Simulation summary

(100) Fe2CoPt surface [I-4m2], 3.6 Å thick / HISS (remark: doubtful: it includes the strain energy of another functional's geometry) / surface energy 1.7 J/m²
rock salt TaC [Fm-3m], aluminum substituting for tantalum, sublattice concentration 1/16 / r2SCAN+SOC / density of states within about 0.4 eV of the Fermi level 0.311 states/eV per atom
LaAuBi [P63/mmc], neutral Au vacancy, 36-atom cell / r²SCAN (remark: doubtful) / net spin moment of the cell 0.333 μB / largest spin moment on one atom 0.032 μB
Li4TeO5 [P-1], fluorine substituting for oxygen (site 5 of 5), sublattice concentration 1/20 / GGA-PBEsol / substitution energy -0.2 eV
ScGeSb3Te7 [P3m1], Bi substituting for Te (site 6 of 7), 1 in 28 / TM (remark: doubtful: it includes the strain energy of another functional's geometry) / substitution energy 0.9 eV
(001) ReAl12 surface [Im-3], 11.2 Å thick / HSE12s / work function 4.0 eV
SiO2 [P1], hydrogen substituting for oxygen (site 3 of 8), sublattice concentration 1/32 / LDA / net spin moment of the cell 1 μB / largest spin moment on one atom 0.286 μB
Ti4SnSiN2 [P-6m2], neutral silicon-on-tin antisite defect, 32-atom simulation cell, with respect to the elemental phases / optB88-vdW (remark: doubtful: it includes the strain energy of another functional's geometry) / formation energy -0.7 eV